## BaSbS2F in Pnma
HSE06+D3 results
ΔEf: -1.9 eV per atom

## Bi₄Pd₃Rh₂ in No. 139
r2SCAN+rVV10 results
ΔEf: -0.1 eV per atom

## Rh₂FeHf in No. 139
DFT-r2SCAN results
ΔEf: -0.6 eV per atom

## GaHf3N5 in C2/m
DFT-r2SCAN results
ΔEf: -1.6 eV per atom

## NiLaB in No. 64
DFT-r2SCAN results
ΔEf: -0.4 eV per atom

## K3BaNb2As4 in Cm
DFT-r2SCAN results
ΔEf: -0.7 eV per atom

## FeCo10B3 in Fm-3m
DFT-r2SCAN results
ΔEf: -0.1 eV per atom

## NiHfTe4 in P31m
r2SCAN+rVV10 results
ΔEf: -0.5 eV per atom